DFT results

crystal, symmetry, method, result
MgSO3·6H2O, "R3, no. 146", r²SCAN+rVV10, electron mass (in the ab plane) 0.81 m_e; electron mass (along c) 1.2 m_e
CuAcAsH, "P3m1, no. 156", r²SCAN, electron mass (in the ab plane) 0.17 m_e; electron mass (along c) 0.55 m_e
WVF6, "R-3, no. 148", r²SCAN+U, electron mass (in the ab plane) 2.7 m_e; electron mass (along c) 2.7 m_e
CoTlF5, "C2/c, no. 15", r²SCAN+U, electron mass (at 2° from c) 0.53 m_e; electron mass (across that direction) 0.62 m_e